full-Heusler Au2ScAl by DFT (r2SCAN) (remark: not checked against measurements; the lattice has imaginary phonons at 295 K in one or more functionals) → PDOS_Au-p(EF)/ΣPDOS(EF) 6 %, Au d contribution to the projected density of states at the Fermi level 13 %
cubic LiCu2Si (Fm-3m, No. 225) by DFT (r2SCAN) (remark: not checked against measurements) → PDOS_Si-p(EF)/ΣPDOS(EF) 50 %
cubic YMgCu4 (F-43m, No. 216) by DFT (r2SCAN) (remark: not checked against measurements) → PDOS_Cu-p(EF)/ΣPDOS(EF) 21 %, Cu d contribution to the projected density of states at the Fermi level 19 %
titanium tin carbide MAX phase by DFT (r2SCAN) (remark: not checked against measurements) → PDOS_C-p(EF)/ΣPDOS(EF) 3 %
B32 LiZn by DFT (r2SCAN) (remark: not checked against measurements) → PDOS_Li-s(EF)/ΣPDOS(EF) 23 %, PDOS_Li-p(EF)/ΣPDOS(EF) 18 %, PDOS_Zn-s(EF)/ΣPDOS(EF) 14 %, PDOS_Zn-p(EF)/ΣPDOS(EF) 44 %, Zn d contribution to the projected density of states at the Fermi level 1 %
D022 HfGa3 by DFT (r2SCAN) (remark: not checked against measurements) → Hf d contribution to the projected density of states at the Fermi level 56 %, PDOS_Ga-s(EF)/ΣPDOS(EF) 5 %, PDOS_Ga-p(EF)/ΣPDOS(EF) 37 %, Ga d contribution to the projected density of states at the Fermi level 1 %
NiAs-type IrSn (P6_3/mmc, No. 194) by DFT (r2SCAN) (remark: not checked against measurements) → PDOS_Ir-s(EF)/ΣPDOS(EF) 4 %, PDOS_Ir-p(EF)/ΣPDOS(EF) 2 %, Ir d contribution to the projected density of states at the Fermi level 55 %, PDOS_Sn-s(EF)/ΣPDOS(EF) 7 %, PDOS_Sn-p(EF)/ΣPDOS(EF) 31 %, Sn d contribution to the projected density of states at the Fermi level 1 %
HfOsSi (P-62m) by DFT (r2SCAN) (remark: not checked against measurements; the lattice has imaginary phonons at 295 K in one or more functionals) → PDOS_Si-s(EF)/ΣPDOS(EF) 2 %, PDOS_Si-p(EF)/ΣPDOS(EF) 14 %, Si d contribution to the projected density of states at the Fermi level 1 %